formula, space group, case, theory, remark, result
beta-Ga2O3, C2/m, "Li on Ga's site next to interstitial H, charge +1, spin 1, on the Ga site with 4 O at a mean 1.84 Å, about Cs symmetry, nucleus: Ga with 4 O at 1.83 to 1.86 Å, 3.26 Å from the atom with the most spin, mean of 2 alike", PBEsol on HSE06 geometries, the isotropic part lacks core polarization, isotropic hf interaction constant a of ⁶⁹Ga -12.4 MHz; ⁶⁹Ga anisotropic hyperfine parameter b (A∥ = a + 2b) 0.38 MHz
AlN, -, "missing Al atom neighboring Ga at the Al position, M_tot = 2 μ_B at q = +1, M_tot = 3 μ_B at q = 0", r²SCAN + one-dimensional multiphonon theory with HSE06 coupling, "may be a broken-symmetry spin state; such values missed their lab check badly, and real capture can be far faster", "hole-capture cross section of the 0 charge state at room temperature, direct multiphonon process 4.4e-15 cm²"
AsGa, -, "W at the Ga position, charge-state-specific ground-state geometry", DD-r²SCAN, -, "one third of the trace of the isotropic elastic dipole tensor, Tr(P)/3, in the +1 charge state with the Fermi energy at the valence-band edge (positive if the defect expands the lattice) 2.6 eV"
4H-CSi, -, "S at the C position neighboring B at the C position, 4H polytype, charge 0, spin 1/2, on the hexagonal site of C and the quasi-cubic site of C, about C1 symmetry, nucleus: Si with 4 C at 1.88 to 1.90 Å, 2.73 Å from the atom with the most spin", DD-PBE0 on HSE06 geometries, probably depends on the cell's size, Voronoi atomic spin population ρ 0.057 electrons
amorphous In-Ga oxide (In:Ga = 2:1), -, "In atom (bonded to 6 O; 3.56 Å from the defect) at an O vacancy (charge 0; the missing O was bonded to 2 In and 1 Ga; nearest metals In at 1.6 Å, Ga at 1.7 Å, In at 2.6 Å, In at 3.3 Å and In at 3.6 Å)", r2SCAN, not checked against measurements; a learned potential made the glass; with the core hole its sign may differ, "In 1s BE shift (initial state only) vs. mean In BE of the defect-free film -0.51 eV; In 1s BE shift (initial state only, same atom, defective minus pristine) 0.03 eV"
RP Ba5Sn4O13, -, "SG I4/mmm, stress = 0, ideal RP axes a ≤ b", PBEsol, its symmetry isn't settled, unit cell parameter a 4.132 angstrom; unit-cell edge length b 4.132 angstrom; cell parameter along the c axis 37.882 angstrom; volume per f.u. 323.32 Å^3
monoclinic O2Zr, -, "Ti at the Zr position neighboring Si at the Zr position, charge +1, spin 1/2, about C1 symmetry, nucleus: O with 3 Zr at 2.03 to 2.21 Å, 2.79 Å from the atom with the most spin", HSE06, "a lower, rearranged state exists", "a_iso(¹⁷O) -4.38 MHz; axial component of the ¹⁷O hyperfine tensor, (A∥ − A_iso)/2 -4.16 MHz; quadrupolar coupling constant χ of oxygen-17 -0.56 MHz; EFG asymmetry parameter η 0.25; Voronoi atomic spin population ρ 0.023 electrons; net s-electron spin within the atom's projector augmented-wave sphere 0.001 electrons"
F⁻-induced Ti–N scission under aqueous conditions in the Ti(OH)3-NHTi(OH)3 cluster model of an oxidized titanium nitride surface, -, "3 added explicit waters, c(etchant) = 1 mol/L, via initial addition of the new group to the metal", PBE0-D3(BJ)/SMD//B3LYP-D4, "this method missed its lab check; includes the metal's uptake of water; the metal may hold too few waters; forms with a further bridge, which can be much lower, were left out", Gibbs energy change ΔG for forming the prereaction complex from the separated reactants at 25 °C -9.0 kJ/mol
amorphous indium zinc oxide with an atomic In:Zn ratio of 2:1, -, "O atom (bonded to 4 In; 2.43 Å from the defect) at interstitial H (charge +1; as a hydroxyl; nearest metals Zn at 2.5 Å, In at 2.6 Å, In at 2.6 Å, Zn at 2.7 Å and In at 2.8 Å)", LAK on r²SCAN geometries, "such values missed their lab check; a learned potential made the glass; the sign means little, as η is near 1", oxygen-17 quadrupolar coupling C_Q 1.51 MHz
ferroelectric LiNbO3, -, Y at the Nb position, DD-RSH-CAM, -, (0/2−) transition level above the valence band 2.26 eV; (0/2−) transition level below the conduction band 3.94 eV
Ni atom dissolved interstitially in amorphous TiSi2O6, -, average of the lowest-energy sites of the cells, PBEsol on r²SCAN geometries, not checked against measurements; a learned potential made the glass; charge or spin leaves the guest in some cells; an electronic state is unsure; inside a band, (3+/2+) triple donor level above the valence band -0.49 eV
bare bixbyite In2O3(111), -, "etch step Cl2(g) → Cl (on 1 In and 1 O) + Cl (on 2 In), with the surface's In-O parted (Cl2 breaking its Cl-Cl bond), 1.78 nm² cell", r²SCAN+rVV10, -, highest occupied level of the slab relative to the vacuum level before reaction -6.52 eV; LUMO level of the slab before the etch step (E_vac = 0) -5.13 eV; dipole change Δμ per cell along the outward surface normal (TS minus starting surface) -0.20 e Å